Computed values

1. [Ti(C7H5O2)(OH)3(H2O)2] in water, distorted octahedral, singlet, ligand bound by 1 carboxyl O; ligand, in any protonation state: benzoate: ωB97M-V/SMD//B3LYP-D4 with no outer waters Wiberg bond index between Ti and the carboxyl O of the ligand 0.47, minimum titanium–hydroxide Wiberg bond index 0.93, highest WBI among the Ti–OH bonds 1.01, smallest Ti–O(water) Wiberg bond index (WBI) 0.21, WBI_max(Ti–OH₂) 0.29
2. dication [TiO(C2H5NO2)(H2O)4]²⁺ in water, distorted octahedral, singlet, ligand bound by 1 carboxyl O, protonated at amine N; ligand, in any protonation state: glycinate: ωB97M-V/SMD//B3LYP-D4 with no outer waters Wiberg bond index between Ti and the carboxyl O of the ligand 0.62, Ti–oxo bond order (Wiberg) 2.08, smallest Ti–O(water) Wiberg bond index (WBI) 0.15, WBI_max(Ti–OH₂) 0.39